{"compound": "junction of two fcc Ir(111) electrodes with 3.5 H atoms per nm² between them", "system": "listed from the bottom up, close-packed rows parallel, the two leads aligned", "method": "RPBE", "remark": "the same calculation in r2SCAN missed its lab check; an idealized interface", "minimum work of separation [J m⁻²]": 3.69}
{"compound": "(41-53) twin boundary in WC-type TaN", "method": "RPBE", "remark": "not checked against measurements; a lower structure may exist; the cut leaves faces that lie above the crystal's plain ones", "W_sep [J m⁻²]": 3.30}
{"compound": "(21-34) twin boundary in hcp hafnium", "method": "r²SCAN", "remark": "not checked against measurements", "W_sep [J m⁻²]": 3.34}